Simulation summary

According to PBEsol, CaAuO₂ in C2/m, No. 12 has a formation energy per atom of -1.60 eV per atom.
According to r2SCAN, HfMoS₃Te in P3m1, No. 156 (remark: doubtful: it includes the strain energy of another functional's geometry) has a formation energy per atom of -0.95 eV per atom.
At the HSE06 level, MnSi2 in P4/mmm shows a formation energy per atom of 0.13 eV per atom.
According to HSE06, K₂NaSb in F-43m, No. 216 has a formation energy per atom of -0.46 eV per atom.
At the HSE06 level, ordered Ge₀.₆Si₀.₄ in Imm2, No. 44 shows a formation energy per atom of 0.02 eV per atom.
According to N12, Sb₃Al₂P₃As₂ in Imm2, No. 44 has a formation energy per atom of 0.08 eV per atom.
Experiment gives PbO2 (plattnerite, P42/mnm) a formation enthalpy of -277.4 kJ/mol (298.15 K). According to HSE06, PbO₂ in Pnma, No. 62 has a formation energy per atom of -0.66 eV per atom.
Experiment gives NbCo2 (Fd-3m) a formation enthalpy of -13.7 kcal/mol (298 K). According to MACE-MPA-0 (machine-learned potential), C15 NbCo₂ has a formation energy per atom of -0.16 eV per atom.
At the SOGGA11 level, CaZrIr₂Al in I-4m2, No. 119 shows a formation energy per atom of -0.85 eV per atom.
According to WC, Pb₂TeCl₂ in P-3m1, No. 164 has a formation energy per atom of -0.81 eV per atom.
At the HSE06 level, SnTe3 in P4/mmm (remark: doubtful: it includes the strain energy of another functional's geometry) shows a formation energy per atom of -0.05 eV per atom.
At the r2SCAN+D3(BJ) level, Se₅S₃ in P1, No. 1 shows a formation energy per atom of 0.01 eV per atom.